Ta2Ga (P6_3/mmc)
functional: PBEsol
density: 14.51 g/cm3
average nearest-neighbor distance: 2.669 Å
lattice constant a: 4.588 Å
unit-cell edge length c: 5.420 Å
⟨dNN⟩ (Ga site, 11-fold coordination): 2.838 Å

SrPbF6 (R-3)
functional: HLE17
calculated E_gap: 3.71 eV

L12 NiPt3
functional: LDA
min. optical phonon freq. at Γ (imag. as negative): 125.5 1/cm

Mg3Y2Hf (P4/mmm)
functional: mBEEF
V/N: 25.0 A^3/atom